{"compound": "gallium-doped 3C-SiC (F-43m) with [Ga_C] = 4.5×10²⁰ cm⁻³ (0.926% of that sublattice)", "system": "regularly spaced neutral dopants, constrained to the pristine r2SCAN cell, no SO coupling", "method": "r2SCAN", "remark": "not checked against measurements", "calculated mean energy of the majority-spin Ga p level in the gap (above the valence band edge) [eV]": 0.80, "calculated bottom of the majority-spin Ga p level in the gap (above the valence band edge) [eV]": 0.75, "calculated top of the majority-spin Ga p level in the gap (above the valence band edge) [eV]": 0.85, "filling of the majority-spin Ga p level in the gap [%]": 100, "share on Ga of the majority-spin Ga p level in the gap [%]": 29}